Simulation summary

formula & space group & case & functional & result \\
\hline
MoSi$_{2}$ & I4/mmm, #139 & (001) cleavage with Cr replacing Mo atoms at the fracture plane, C11b structure, Cr sheet of 2.44 nm⁻² or 1 per 4 primitive surface cells, uncharged cell, fracture plane between atomic layers spaced 1.33 Å, Si outermost on each face & r²SCAN & energy per unit area to pull the two half-crystals rigidly apart by 2.2 Å 4.641 J m-2; unrelaxed cleavage energy at full separation 4.995 J m-2 \\
CoSi$_{2}$ & Fm-3m, #225 & (111) cleavage with Sc replacing Co atoms at the fracture plane, fluorite-type structure, 2.05 Sc per nm² (1 per 4 primitive surface cells), charge-neutral cell, cleaved between atomic planes 1.53 Å apart, Si-terminated on both sides & r²SCAN & energy per unit area to pull the two half-crystals rigidly apart by 0.25 Å 0.356 J m-2; energy per unit area to pull the two half-crystals rigidly apart by 0.45 Å 0.890 J m-2; energy per unit area to pull the two half-crystals rigidly apart by 0.65 Å 1.426 J m-2; energy per unit area to pull the two half-crystals rigidly apart by 0.9 Å 1.982 J m-2; energy per unit area to pull the two half-crystals rigidly apart by 1.4 Å 2.609 J m-2; energy per unit area to pull the two half-crystals rigidly apart by 2.2 Å 2.887 J m-2 \\